La-doped Cu at 700 K by r2SCAN meta-GGA -> free energy of segregation to grain boundaries -1.89 eV, segregation energy at the deepest site -2.42 eV, volume added per dissolved atom 22.4 Å³
Ba-doped Cu at 500 K by r2SCAN meta-GGA -> free energy of segregation to grain boundaries -2.28 eV, segregation energy at the deepest site -2.83 eV, volume added per dissolved atom 25.4 Å³
Fe-doped Cu at 600 K by r2SCAN meta-GGA -> free energy of segregation to grain boundaries -0.144 eV, segregation energy at the deepest site -0.138 eV, volume added per dissolved atom 1.30 Å³
F in Cu at 900 K by r2SCAN meta-GGA -> free energy of segregation to grain boundaries -0.860 eV, segregation energy at the deepest site -1.23 eV, volume added per dissolved atom 0.606 Å³
Sr-doped Cu at 500 K by r2SCAN meta-GGA -> free energy of segregation to grain boundaries -1.96 eV, segregation energy at the deepest site -2.33 eV, volume added per dissolved atom 20.6 Å³
Co-doped Al at 600 K by r2SCAN meta-GGA -> free energy of segregation to grain boundaries -0.698 eV, segregation energy at the deepest site -1.09 eV, volume added per dissolved atom -11.0 Å³
Pb in Al at 600 K by r2SCAN meta-GGA -> free energy of segregation to grain boundaries -0.942 eV, segregation energy at the deepest site -1.32 eV, volume added per dissolved atom 16.9 Å³
Ba-doped Al at 850 K by r2SCAN meta-GGA -> free energy of segregation to grain boundaries -2.18 eV, segregation energy at the deepest site -3.55 eV, volume added per dissolved atom 32.8 Å³
Sc-doped Cu at 600 K by r2SCAN meta-GGA -> free energy of segregation to grain boundaries -0.830 eV, segregation energy at the deepest site -0.983 eV, volume added per dissolved atom 9.34 Å³
Ca-doped Cu at 700 K by r2SCAN meta-GGA -> free energy of segregation to grain boundaries -1.32 eV, segregation energy at the deepest site -1.51 eV, volume added per dissolved atom 14.2 Å³
Sr-doped Al at 850 K by r2SCAN meta-GGA -> free energy of segregation to grain boundaries -1.52 eV, segregation energy at the deepest site -2.55 eV, volume added per dissolved atom 25.8 Å³
Tl in Cu at 550 K by r2SCAN meta-GGA -> free energy of segregation to grain boundaries -0.726 eV, segregation energy at the deepest site -1.13 eV, volume added per dissolved atom 12.2 Å³
Ir-doped Cu at 600 K by r2SCAN meta-GGA -> free energy of segregation to grain boundaries -0.123 eV, segregation energy at the deepest site -0.261 eV, volume added per dissolved atom 3.79 Å³
Ca-doped Al at 600 K by r2SCAN meta-GGA -> free energy of segregation to grain boundaries -1.13 eV, segregation energy at the deepest site -1.44 eV, volume added per dissolved atom 17.4 Å³
Ni-doped Al at 600 K by r2SCAN meta-GGA -> free energy of segregation to grain boundaries -0.637 eV, segregation energy at the deepest site -0.988 eV, volume added per dissolved atom -9.05 Å³